Formula	Case	Theory	Remark	Result
cyclo[CH2CH2CH2CHCHCH]* → chd* + H* on Ni(111)	chd: 1,3-cyclohexadiene	RPBE//rev-vdW-DF2	not checked against measurements	reaction energy relative to isolated adsorbed species, without coadsorbate interactions 0.13 eV
the reaction CH3CH* → CH2CH* + H* on Mo(111)	-	optB88-vdW//rev-vdW-DF2	not checked against measurements	reaction energy relative to isolated adsorbed species, without coadsorbate interactions -0.39 eV
CH3CHCH2* → CH2CHCH2* + H* on Rh(111) precovered with 9.9 CO/nm²	1.01 nm² cell	optB88-vdW//rev-vdW-DF2	not checked against measurements	reaction energy relative to isolated adsorbed species, without coadsorbate interactions -0.17 eV
bare (100) face of TiN	reaction Mo(NtBu)2(NMe2)2 → Mo(NtBu)2(NMe2)* + NMe2* (Mo(NtBu)2(NMe2)2 = bis(tert-butylimido)bis(dimethylamido)molybdenum) at a full inhibitor layer of butanal (bound by butanal → C4H7O* + ½ H2; 5.6 per nm²), less one molecule per cell,, 1.78 nm² cell	optB88-vdW//r²SCAN+rVV10	not checked against measurements; a product has no bond to the surface, and might desorb	reaction energy to the adsorbed products, relative to the separated reactants 0.11 eV